formula	symmetry	system	method	remark	paramagnet's Seebeck coefficient at 600 K by DMFT [μV/K]
Ba₂Mn₃GaGeAs₃	P1, triclinic	j: 1.1, double counting: fixed, bands: r2scan, kelvin: 600	r2SCAN+DMFT at 600 K with J = 1.1 eV and a fixed double counting, paramagnetic, with an assumed rate for phonons	sensitive to the assumed scattering	1